Calculated properties

Crystal & Symmetry & Theory & Mean Rb-site bond distance (CN = 3) [angstrom] \\
\hline
monoclinic Rb2MoO2S2 & C2/c, monoclinic & HSE06 hybrid DFT & 2.993 \\